{"compound": "MnPtO4", "space_group": "I41md", "method": "DFT (r2SCAN)", "stabilization energy of the best altermagnetic state over the best non-altermagnetic state [meV per magnetic atom]": 10.7, "mean altermagnetic band splitting [eV]": 0.088, "maximal altermagnetic spin-splitting energy [eV]": 0.54}